r²SCAN+rVV10 gives a film of Pm$\bar{3}$m CsAu(110) on P4$_2$/nmc HgI$_2$(001) a W$_{sep}$ of 0.266 J/m2, a shortest interatomic distance across the interface of 3.37 Å and a potential step due to the interface dipole of -0.783 eV.
r²SCAN+rVV10 predicts that a film of F$\bar{4}$3m InSb(110) on P2$_1$/c La$_2$SiO$_5$(010) has a W$_{sep}$ of 0.730 J/m2, a shortest interatomic distance across the interface of 2.18 Å and a potential step due to the interface dipole of 1.41 eV.
r²SCAN+rVV10 predicts that Imm2 Cu2GeTe3(010) on P2/c InTaO4(110) has a shortest interatomic distance across the interface of 1.97 Å and a potential step due to the interface dipole of -0.0985 eV.
HSE06 + SOC gives Ge/Si on Si0.3125Ge0.6875(110) an electron barrier from Ge into Si of -0.420 eV, a hole barrier from Ge into Si of 0.721 eV, a calculated band gap E$_g$ of Ge of 0.624 eV and a calculated band gap E$_g$ of Si of 0.926 eV. In the lab, the interface of Ge with Si (amorphous) shows a conduction band offset of 0.5 eV (Si's edge is the higher, film, a-Si/a-Ge, from optical gaps and measured zero valence offset). In the lab, the interface of Si with Ge shows a valence band offset of 0.4 eV (Ge's edge is the higher, (111) face, thin Si overlayer on (111) Ge, probably not pseudomorphic, photoemission spectroscopy).
r2SCAN meta-GGA gives Tb on top of CdS(000$\bar{1}$) an interface energy of -4.21 J/m2.
dielectric-dependent PBE0 gives the a-P$_2$Sr$_2$O$_7$/4H-SiC insulator-semiconductor interface (remark: a learned potential made the glass) a calculated insulator band gap of 8.24 eV.
r²SCAN+rVV10 predicts that magnesium germanium diarsenide (I$\bar{4}$2d, No. 122) has a net magnetization of 0.00 μB/atom.
r²SCAN+rVV10 gives P4/nmm NaMgAs(001) on P3121 Te(10-10), fit 2 a W$_{sep}$ of 0.382 J/m2, a shortest interatomic distance across the interface of 2.79 Å and a potential step due to the interface dipole of -1.53 eV.